Calculations on a surface Zr atom (bonded to 6 O, and to O of the adsorbate; 0.8 Å below the adsorbate-free surface's top heavy atom) beside adsorbed atomic O on bare monoclinic ZrO2(-111) (coverage 0.75 per nm²) with PBEsol ΔSCF on r2SCAN+rVV10 geometries (remark: its lab check passed, but had no case like this; its calibration, in a metal, may not carry over; less sure for a transition metal in a compound) yield a Zr 3d5/2 core ionization energy (relative to the vacuum level of the surface with no adsorbate, calibrated using one experimental peak) of 186.32 eV.
Calculations on a Zr atom (bonded to 3 N and C, and to 3 Co of the surface) of intact adsorbed ZrCp(NMe2)3 on clean CoSi2(111) with the surface stacking sequence Si/Co/Si (surface coverage 0.91 nm⁻²) with r2SCAN ΔSCF on r2SCAN+rVV10 geometries (remark: its lab check passed, but had no case like this; partly dissociated, with a bond stretched by over 18%; its calibration, in a metal, may not carry over; less sure for a transition metal in a compound) yield a Zr 3d5/2 core-level binding energy (CLBE, Fermi-level reference, aligned to one measured peak) of 180.53 eV.
With HSE06 ΔSCF on r2SCAN+rVV10 geometries, we obtain for a Zr atom (in C9H17N2Zr; bonded to 2 N and 5 C, and to Si of the surface) of the adsorbed product of the step Si-H* + ZrCp(NMe2)3 → Si-Zr(C5H5)(NMe2)2* + HNMe2 on H-terminated Si(100)-(2×1) (one H per dimer atom) (surface coverage 0.85 nm⁻²) (remark: its lab check passed, but had no case like this; its calibration, in a metal, may not carry over; the product may have lower forms; less sure for a transition metal in a compound) a Zr 3d5/2 core ionization energy (relative to the vacuum level of the surface with no adsorbate, calibrated using one experimental peak) of 185.13 eV.
Calculations on a Zr atom (in C6H17N3Zr; bonded to 3 N and C, and to 2 O of the surface) of the adsorbed product of the step O-Zr(NMe2)3* + O → O-Zr(NMe2)2(NMeCH2)* + OH (earlier: Zr(NMe2)4 binds at O-H and loses NMe2 as HNMe2) on α-cristobalite SiO2 (101) with silanol number αOH = 4.9 nm⁻² (single silanols) (surface coverage 0.61 nm⁻²) with r2SCAN ΔSCF on r2SCAN+rVV10 geometries (remark: its lab check passed, but had no case like this; its calibration, in a metal, may not carry over; the product may have lower forms; less sure for a transition metal in a compound) yield a Zr 3d5/2 core ionization energy (relative to the vacuum level of the surface with no adsorbate, calibrated using one experimental peak) of 185.99 eV.
With HSE06 ΔSCF on r2SCAN+rVV10 geometries, we obtain for a Zr atom (in C4H13N2OZr; bonded to O and 2 N, and to 2 O of the surface) of the adsorbed product of the step O-Zr(NMe2)3* + H2O → O-Zr(NMe2)2(OH)* + HNMe2 (earlier: Zr(NMe2)4 binds at O-H and loses NMe2 as HNMe2) on am-InGaZnO4 with a surface OH concentration of 6.9 per nm² (surface coverage 0.86 nm⁻²) (remark: its lab check passed, but had no case like this; one small patch, and a learned potential made the glass; the surface is metastable, as it has a lower form; its calibration, in a metal, may not carry over; the product may have lower forms; less sure for a transition metal in a compound) a Zr 3d5/2 core ionization energy (relative to the vacuum level of the surface with no adsorbate, calibrated using one experimental peak) of 185.96 eV.
With HSE06 ΔSCF on r2SCAN+rVV10 geometries, we obtain for a Zr atom (in C7H11NZr; bonded to N and 5 C, and to 3 O of the surface) of the adsorbed product of the step O-H* + O-Zr(C5H5)(NMe2)2* → (O)2Zr(C5H5)(NMe2)* + HNMe2 (earlier: ZrCp(NMe2)3 binds at O-H and loses NMe2 as HNMe2) on hydroxylated α-Al2O3(0001), with 15.3 bridging OH per nm² (coverage 0.73 per nm²) (remark: its lab check passed, but had no case like this; its calibration, in a metal, may not carry over; the product may have lower forms; less sure for a transition metal in a compound) a Zr 3d5/2 core ionization energy (relative to the vacuum level of the surface with no adsorbate, calibrated using one experimental peak) of 185.48 eV.